DFT results

r2SCAN on HSE06 geometries run on Si-I, pair made of a Li interstitial and substitutional Pt (Li_{i}–Pt_{Si}), charge -1, spin 1, about Cs symmetry, nucleus: Si with 4 Si at 2.35 to 2.36 Å, 3.82 Å from the atom with the most spin, mean of 2 alike (remark: the ground state is unsure; sensitive to the k-mesh; rough, as it's sensitive to the k-mesh; the isotropic part lacks core polarization) finished: isotropic ²⁹Si hyperfine parameter A_iso = -15.5 MHz, ²⁹Si anisotropic hyperfine parameter b (with A∥ = a + 2b) = -1.52 MHz
r2SCAN on HSE06 geometries run on 4H-CSi [P63mc], pair made of a F interstitial and Si-site vanadium, 4H polytype, charge -2, spin 1, on the hexagonal site of Si, about Cs symmetry, nucleus: Si with 4 C at 1.84 to 1.89 Å, 3.08 Å from the atom with the most spin, mean of 3 alike (remark: the isotropic part lacks core polarization) finished: isotropic ²⁹Si hyperfine parameter A_iso = -18.0 MHz, ²⁹Si anisotropic hyperfine parameter b (with A∥ = a + 2b) = -0.82 MHz